First-principles data

Formula & Symmetry & System & Theory & Surface formation energy [J m⁻²] \\
\hline
AlTi2O5 & Cmcm & (001) surface, ending in half a plane of AlO over O & r2SCAN & 1.30 \\